DFT results

Crystal, Symmetry, System, Functional, Remark, Result
Hf2Zr4Nb2CN7, C2/m, middle pair, HISS, -, density of states within about 0.4 eV of the Fermi level 0.287 states/eV per atom
Ta4NbMo5, P4/mmm, -, MACE-MPA-0 (machine-learned potential), without LO-TO splitting, top optical phonon 240 cm-1
tetragonal CsRb2OsO4, I-4m2, -, r²SCAN, -, lattice constant a 6.616 Å; lattice constant c 7.728 Å
(10-10)-oriented trigonal ScAgSe2 surface, P-3m1, d_slab = 10.0 Å, HSE, -, mean distance to the nearest neighbour 2.697 Å; distance between the film's outermost nuclei 8.892 Å; shortest distance between two atoms 2.614 Å